zinc blende SiC, manganese dopant on a silicon site, 3C polytype, charge -2, spin 5/2, about Td symmetry, nucleus: C with 4 Si at 1.88 to 1.90 Å, 3.61 Å from the atom with the most spin, mean of 12 alike / DD-PBE0 on HSE06 geometries / isotropic ¹³C hyperfine coupling a 0.29 MHz / axial ¹³C hyperfine coupling b (A∥ = a + 2b) 0.36 MHz / net spin on the atom (in its Voronoi cell) 0.005 electrons
cubic diamond (C), substitutional silver dopant, charge +1, spin 1, about C3v symmetry, nucleus: C with 4 C at 1.53 to 1.56 Å, 2.55 Å from the atom with the most spin, mean of 3 alike / DD-PBE0 on HSE06 geometries / isotropic ¹³C hyperfine coupling a 5.73 MHz / axial ¹³C hyperfine coupling b (A∥ = a + 2b) -0.55 MHz / net spin on the atom (in its Voronoi cell) 0.016 electrons